At the PBEsol level, alpha-GeTe (space group #160) (under an applied pressure of 3 GPa) shows a lowest optical phonon at the zone centre (negative if imaginary) of 71.22 cm⁻¹. At the PET-OMAD-S (machine-learned potential) level, Ga10SrBa (space group #191) shows a lowest optical phonon at the zone centre (negative if imaginary) of 38.91 cm⁻¹. At the LDA level, wurtzite InSb shows a lowest optical phonon at the zone centre (negative if imaginary) of 29.44 cm⁻¹. At the PBEsol level, GaIn2AsSb2 (space group #44) (ε_biax = +2.4% in the (010) plane) shows a lowest optical phonon at the zone centre (negative if imaginary) of 41.91 cm⁻¹. At the MEAM (force field) level, CoTi (space group #221) (ε_biax = -1.5% in the (001) plane) shows a lowest optical phonon at the zone centre (negative if imaginary) of 305.5 cm⁻¹. At the MACE-MPA-0 (machine-learned potential) level, PdCs2I6 (space group #225) (-1% strain applied along the [110] axis) shows a lowest optical phonon at the zone centre (negative if imaginary) of 23.18 cm⁻¹. At the MACE-MPA-0 (machine-learned potential) level, Sn3Ge3Si4 (space group #44) shows a lowest optical phonon at the zone centre (negative if imaginary) of 33.88 cm⁻¹. At the MACE-MPA-0 (machine-learned potential) level, VZrHfN3 (space group #44) shows a lowest optical phonon at the zone centre (negative if imaginary) of 107.3 cm⁻¹. According to rev-vdW-DF2, BN (space group P-6m2) has a lowest optical phonon at the zone centre (negative if imaginary) of 48.77 cm⁻¹. According to PBE+D3(BJ), In2NAs (space group #31) (ε_biax = +3.6% in the (001) plane) has a lowest optical phonon at the zone centre (negative if imaginary) of 39.73 cm⁻¹. According to PET-OMat-S (machine-learned potential), InGaN2 (space group P-4m2) (+5.4% shear strain between [110] and [001]) has a lowest optical phonon at the zone centre (negative if imaginary) of 142.8 cm⁻¹. According to PBEsol, Ir2Pd (space group I4/mmm) (+0.8% biaxial strain in the (001) plane) has a lowest optical phonon at the zone centre (negative if imaginary) of 128.7 cm⁻¹.